crystal	symmetry	functional	Weiss constant θ without 4f-electron moments [K]
monoclinic TmFe₂O₄	C2/m	r2SCAN	-22
monoclinic Ho₂NiB₄O₁₀	P2₁/c	r2SCAN+U	0.57